P42/nmc tetragonal HfO2 containing 6.25% gadolinium and 6.25% tantalum on the metal sites (fully relaxed, single Hf28Gd2Ta2O64 SQS) was studied in r²SCAN+rVV10 (remark: the tetragonal cell is distorted, and is tetragonal only on average), where its effective coordination number of Gd equals 7.7, its mean bond length of Gd equals 2.337 Å, its effective coordination number of Hf equals 6.6, its mean bond length of Hf equals 2.134 Å, its effective coordination number of Ta equals 5.3 and its mean bond length of Ta equals 1.975 Å.